At the DFT-r2SCAN level, monoclinic C4H12CuN2O4 (space group P2_1/c) (at 2 GPa) shows an electron effective mass m* of 4.38 m0.

At the rMS-RPBEl level, triclinic ScPS4 (space group P-1) (-0.75% biaxial strain in the (001) plane) shows an electron effective mass m* of 1.02 m0.

At the DFT (LDA) level, hexagonal ordered GaTe0.25Se0.75 (space group P6_3mc) (+1.5% uniaxial strain along [1-100], other dimensions held) (remark: doubtful: the gap is so narrow that the bands may be inverted) shows an electron effective mass m* of 0.06 m0.

According to DFT-HSE06, trigonal CaRhO6Br (space group P312) has an electron effective mass m* of 1.31 m0.